Simulation summary

r2SCAN+rVV10 predicts that YAl3N4 [Cm] has a shear modulus of 63 GPa and a Young's modulus of 167 GPa. r2SCAN+rVV10 gives ZnAg2SiS4 [I-42m, No. 121] a theoretical band gap of 1.66 eV. In the lab, ZnAg2SiS4 (Pc) shows an optical gap of 3.28 eV. r2SCAN+rVV10 predicts that Ca2RbAsBr2 [P-3m1, No. 164] has a volume of 31.0 Å³/atom. r2SCAN meta-GGA gives NaLuO2 [R-3m] a magnetic moment of 0.00 μB/atom. HSE06+D3 gives BaCu2Te2 [Pnma] a volume of 24.4 Å³/atom. HSEsol gives BeAl2SnN4 [Pmn21] a magnetic moment of 0.00 μB/atom. HSEsol predicts that La4Zn3O4TeSe2S2 [I-4m2] has a theoretical least direct gap of 2.15 eV and a density of 5.89 g/cm³. r2SCAN meta-GGA gives the (111) face of Co7Mg4P6 [Im-3m, No. 229] an adsorption energy of whole CO2 in r2SCAN of -1.18 eV. r2SCAN meta-GGA predicts that PtBiTe [P3m1, No. 156] has a density of 11.07 g/cm³, an energy above competing phases of -3 meV/atom, a cohesive energy of 3.77 eV/atom and a states at Fermi level of 0.45 per eV per atom. When PtBiTe (maslovite, Pa-3) is measured, the density is 11.81 g/cm³ (calculated from X-ray cell). HSE06 hybrid DFT gives LiKO [Pnma, No. 62] a volume of 15.1 Å³/atom. r2SCAN meta-GGA gives Zr28Ti8In8Pb5SnC20Bi6Te [Cm, No. 8] a density of 7.60 g/cm³, an energy above competing phases of 55 meV/atom, a cohesive energy of 5.97 eV/atom and a states at Fermi level of 0.30 per eV per atom. HSE06 with spin-orbit coupling predicts that GaCuTeS [Cc, No. 9] has a theoretical band gap of 1.60 eV. r2SCAN meta-GGA predicts that ZrN [P6_3/mmc, No. 194] has a density of 7.23 g/cm³, a cohesive energy of 7.19 eV/atom and a states at Fermi level of 0.101 per eV per atom. As measured, ZrN (Fm-3m) has a density of 7.32 g/cm³ (theoretical density). As measured, ZrN (NaCl type, Fm-3m) has a cohesive energy of 7.52 eV per atom. r2SCAN+rVV10 gives VMgS2 [R-3m, No. 166] a magnetic moment of 0.00 μB/atom. r2SCAN+rVV10 gives Ta2Hg2O7 [Fd-3m, No. 227] a volume of 13.0 Å³/atom. r2SCAN meta-GGA gives SnZnRb2O4 [C222_1, No. 20] a density of 4.75 g/cm³, an energy above competing phases of 48 meV/atom and a cohesive energy of 3.85 eV/atom.